Computed values

With r²SCAN, we obtain for Cu3Si in Imm2 a volume of 11.7 Å³ per atom. Calculations on Rh6Si5Y3 in Pmmn with r²SCAN yield a volume of 16.8 Å³ per atom. With r²SCAN+rVV10, we obtain for NaTl2SrBr5 in Cmc21 a volume of 33.0 Å³ per atom. Calculations on Ag4CuGa7 in P-3m1 with r²SCAN yield a volume of 16.5 Å³ per atom. Calculations on CaFeLaNiO6 in Pc with r²SCAN+U yield a volume of 11.1 Å³ per atom. With r²SCAN, we obtain for Mn5Ru3 in Pmmm a volume of 13.7 Å³ per atom. With r²SCAN, we obtain for FeIr3 in Imm2 a volume of 13.8 Å³ per atom. With r²SCAN, we obtain for Fe8Co2Zn in C2/m a volume of 11.7 Å³ per atom. With r²SCAN+U, we obtain for Cu3F6Ni in C2/m a volume of 13.4 Å³ per atom. Calculations on V2Al3 in P4/m with r²SCAN yield a volume of 14.2 Å³ per atom. Calculations on DyCr2Ge2 in I4/mmm with r²SCAN yield a volume of 17.9 Å³ per atom. With r²SCAN, we obtain for LaMgNi2P2 in P-3m1 a volume of 16.0 Å³ per atom.